Calculated properties

* CH3C(O)CHCHCHCH adsorbed on Rh(211): rev-vdW-DF2 net Bader charge on the adsorbate -0.53 e, work function change on adsorption (one adsorbate per 1.07 nm²) -0.55 eV, highest harmonic wavenumber of the adsorbate 3037 cm-1
* 4H-SiC(0001), with one OH on each top Si atom, etch step (*C)3Si(OH) + HF(g) + HF(g) → (*C)3SiF + HF(g) + H2O(g) (HF replacing OH, with a second HF as the proton's relay), 0.98 nm² surface cell: rev-vdW-DF2//r2SCAN+rVV10 (remark: r2SCAN+rVV10 missed its lab check on barriers; on the hexagonally stacked one of this polytype's two terraces) activation barrier (from the adsorbed state) 1.85 eV, transition-state energy (relative to the separated reactants) 0.90 eV, reverse barrier (from the adsorbed products) 2.05 eV
* S substituting for Co at the coincidence interface of Si-terminated CoSi2(111) with Si-terminated 3C-SiC(111), one solute atom per 1.10 nm², matched at 9:13 surface cells, rotated by 13.9°, SiC strained by 1.5% and 1.5%: DFT (PBEsol) (remark: not checked against measurements; an idealized interface, with no sites tried inside the SiC) segregation energy from a substitutional site in bulk CoSi2 (negative if bound) (most stable site) -0.53 eV
* transition state for gas-phase oxidative addition of CH3CH2I to W(CO)5 to give W(C2H5)I(CO)5, reaction path with 2S+1 = 1: ωB97X-D3(BJ) C-I distance (breaking bond) 2.63 Å, C-I Mayer bond order (breaking bond) 0.52, W-C distance (forming bond) 2.90 Å, W-C Mayer bond order (forming bond) 0.33, W-I distance (forming bond) 2.85 Å, W-I Mayer bond order (forming bond) 0.51